DFT results

Calculations on Au2Si2Sr (101) [I4/mmm] (terminated by a half-occupied layer of Sr over Au) with r2SCAN yield a mean of the two principal surface stresses (tension positive) of 1.6 N/m.